Simulation summary

| Crystal | Case | Theory | Remark | Reacting H-C distance at the transition state [Å] | Reacting Hf-O distance at the transition state [Å] | Reacting O-H distance at the transition state [Å] | Reacting Hf-C distance at the transition state [Å] |
|---|---|---|---|---|---|---|---|
| amorphous SiO2 surface with an OH density of 4.1 nm⁻² | reaction O-H* + HfCp2Me2 → O-Hf(C5H5)2Me* + CH4 (HfCp2Me2 = bis(cyclopentadienyl)dimethylhafnium) at a full inhibitor layer of (dimethylamino)trimethylsilane (bound by SiMe3(NMe2) + H* → SiC3H9* + C2H7N; 2.8 per nm²), less one molecule per cell,, 1.45 nm² cell | r2SCAN+rVV10 | one patch of a glass that a learned potential made; the slab has a lower form | 1.40 | 2.75 | 1.19 | 2.44 |